Computed values

Calculations on SiGe in P3m1 ((10-10)-plane biaxial strain: +1%) with PBEsol (remark: doubtful: the gap is so narrow that the bands may be inverted) yield a hole effective mass m_h* harmonically averaged over directions of 0.110 mₑ. With PBE, we obtain for PtIrSi2 in Pmn21 ((001)-plane biaxial strain: -2%) a N(E) within ~0.2 eV of E_F of 0.139 states/eV per atom, a strain energy of 13.66 meV atom⁻¹ and an average in-plane stress (tensile positive) of -7.510 GPa. With r2SCAN, we obtain for CdHgZn3S5 in R3m a hole effective mass m_h* harmonically averaged over directions of 0.436 mₑ. Calculations on KVSiO4 in P63 with PBE+U yield a volume of 16.6 A^3/atom. Calculations on VNb2TaO8 in P2/m with MACE-MPA-0 (machine-learned potential) yield a lowest optical-branch frequency at the BZ center (negative for an imaginary mode) of 48.64 cm-1. With rigid-ion Morse (force field), we obtain for cubic SrTiO3 (+1.5% biaxial (111) strain at constant perpendicular cell length) a strain energy of 6.849 meV atom⁻¹ and an average in-plane stress (tensile positive) of 5.846 GPa. With PBEsol, we obtain for a 2D slab of NiO a magnetic moment of 0.53 μ_B/atom. Calculations on V2Se5 in I4/mmm with PBEsol yield a volume of 33.4 A^3/atom. Calculations on In3GaP2As2 in Cm (uniaxial strain ε = +1% along [010]) with PBEsol yield a theoretical bandgap energy of 0.20 eV. With MACE-MPA-0 (machine-learned potential), we obtain for MgSnGe2O7 in C2 a bulk modulus B_0 of 133 GPa. Calculations on Re2CoGa in Fm-3m with MACE-MPA-0 (machine-learned potential) yield an elastic stiffness constant C11 of 250.7 GPa, an elastic stiffness constant C12 of 308.0 GPa and an elastic stiffness constant C44 of 139.3 GPa. With r2SCAN, we obtain for AsGaS2Te in Imm2 (on the lattice of SbGaS2Te) a mean nearest-neighbor separation of 2.374 Å and a ⟨d_NN⟩ (As site, 4-fold coordination) of 2.625 Å. With PBEsol, we obtain for GeSiO4 in P63mc a theoretical direct gap E_g,dir of 4.265 eV. With PBEsol, we obtain for SnSi5C6 in P3m1 a CBM effective mass of 0.41 mₑ. With r2SCAN, we obtain for BaPbSn2O6 in P4/mmm (uniaxially strained by +1% along [001], zero transverse strain) a CBM effective mass of 0.24 mₑ. Calculations on ZrNiSi4 in R-3m with PBE yield a volume of 15.9 A^3/atom.